{"formula": "3C-SiC", "sg": "F-43m", "case": "Se on C's site, charge +1, 1 unpaired electron, no free-carrier scattering, 1e20 defects/cm³", "xc": "HSE06 (partly with r2SCAN force constants) + T-matrix and Boltzmann transport", "remark": "the same calculation in r2SCAN missed its lab check on dopants that give free carriers; the defect's scattering is probably a little low; leaves out scattering by the defect's spin or reorientation", "mean phonon-defect scattering rate at 2 THz (force-constant perturbation only) [ns⁻¹]": 0.044, "mean phonon-defect scattering rate at 3 THz (force-constant perturbation only) [ns⁻¹]": 0.28, "mean phonon-defect scattering rate at 4 THz (force-constant perturbation only) [ns⁻¹]": 1.2, "mean phonon-defect scattering rate at 6 THz (force-constant perturbation only) [ns⁻¹]": 13, "mean phonon-defect scattering rate at 8 THz (force-constant perturbation only) [ns⁻¹]": 120, "mean phonon-defect scattering rate at 12 THz (force-constant perturbation only) [ns⁻¹]": 71}